DFT results

PBEsol gives CsSbN₂ in Fd-3m (remark: without LO-TO splitting) an ω_max(Γ) of 1048 cm^-1.